Simulation summary

Task: estimate the rev-vdW-DF2//r²SCAN+rVV10 result for the removal of one surface atom as AlH3(g) on initially bare Al(100), after adsorbing 6.3 H per nm² (1.27 nm² cell) (remark: not checked against measurements; an upper bound).
Answer: lowest removal energy found among the sites, with any ligands supplied by the surface 1.63 eV

Q: What does r²SCAN+rVV10 give for the removal of one surface atom as GeH(g) on initially bare Si0.5Ge0.5(100), with buckled dimers (p(2×2)), after adsorbing 6.5 HCl per nm² (1.23 nm² surface cell) (remark: not checked against measurements; a rebuilt layer, which a real surface needn't reach; an upper bound; one random arrangement of the alloy)?
A: The lowest removal energy found among the sites, with any ligands supplied by the surface is 4.79 eV.

Task: estimate the r²SCAN+rVV10 result for the removal of one surface atom as AlF3(g) on fluorinated alpha-Al₂O₃(0001) with 15.3 bridging F/nm², following adsorption of 2.9 HF/nm² (1.37 nm² surface cell) (remark: not checked against measurements; a rebuilt layer, which a real surface needn't reach; an upper bound).
Answer: lowest removal energy found among the sites, with any ligands supplied by the surface 3.69 eV

Q: What does rev-vdW-DF2//r²SCAN+rVV10 give for the removal of one surface atom as SiH3(g) on initially bare Si(100), with buckled dimers (p(2×2)), after adsorbing 13.5 H per nm² (1.18 nm² cell) (remark: not checked against measurements; a rebuilt layer, which a real surface needn't reach; an upper bound)?
A: The lowest removal energy found among the sites, with any ligands supplied by the surface is 3.07 eV.

Q: What does r²SCAN+rVV10 give for the removal of one surface atom as Cu(g) on H-covered Cu(111) at a coverage of 4.6 H atoms/nm², starting from the clean surface (0.66 nm² surface cell) (remark: not checked against measurements; an upper bound)?
A: The lowest removal energy found among the sites, with any ligands supplied by the surface is 4.96 eV.

Q: What does rev-vdW-DF2//r²SCAN+rVV10 give for the removal of one surface atom as Mo(g) on Br-covered Mo(110) at a coverage of 4.8 Br atoms/nm², starting from the clean surface (0.84 nm² surface cell) (remark: not checked against measurements; an upper bound)?
A: The lowest removal energy found among the sites, with any ligands supplied by the surface is 7.85 eV.

Task: estimate the RPBE//r²SCAN+rVV10 result for the removal of one surface atom as H2O(g) on reconstructed clean β-Ga₂O₃(010) surface after adsorption of 15.3 HCl molecules per nm² (1.37 nm² surface cell) (remark: not checked against measurements; a rebuilt layer, which a real surface needn't reach; an upper bound).
Answer: lowest removal energy found among the sites, with any ligands supplied by the surface 0.08 eV

Task: estimate the RPBE//r²SCAN+rVV10 result for the removal of one surface atom as TiCl(g) on rearranged form of bare C54-TiSi2(001), after adsorbing 7.7 Cl per nm² (1.57 nm² surface cell) (remark: not checked against measurements; a rebuilt layer, which a real surface needn't reach; an upper bound).
Answer: lowest removal energy found among the sites, with any ligands supplied by the surface 5.01 eV

Q: What does HSE06//r²SCAN+rVV10 give for the removal of one surface atom as H2O(g) on initially bare α-quartz SiO2(0001), closed by siloxane bridges, after adsorbing 7.0 HF per nm² (1.44 nm² cell) (remark: not checked against measurements; a rebuilt layer, which a real surface needn't reach; an upper bound)?
A: The lowest removal energy found among the sites, with any ligands supplied by the surface is 0.02 eV.

Task: estimate the RPBE//r²SCAN+rVV10 result for the removal of one surface atom as NH3(g) on AlN(10-10), with one NH2 on each top Al and one H on each top N, after adsorbing 1.1 HF per nm² (0.93 nm² cell) (remark: not checked against measurements; an upper bound).
Answer: lowest removal energy found among the sites, with any ligands supplied by the surface 0.00 eV

Q: What does rev-vdW-DF2//r²SCAN+rVV10 give for the removal of one surface atom as TiF4(g) on originally unterminated anatase TiO₂(101) in which 5.2 oxygen atoms per nm² have each been exchanged for 2 fluorine (1.16 nm² surface cell) (remark: not checked against measurements; an upper bound)?
A: The lowest removal energy found among the sites, with any ligands supplied by the surface is 2.81 eV.

Task: estimate the RPBE//r²SCAN+rVV10 result for the removal of one surface atom as GeBr(g) on bare buckled-dimer Ge(100), p(2×2) cell, following bromine adsorption to 4.7 × 10¹⁴ cm⁻² (1.28 nm² surface cell) (remark: not checked against measurements; an upper bound).
Answer: lowest removal energy found among the sites, with any ligands supplied by the surface 2.84 eV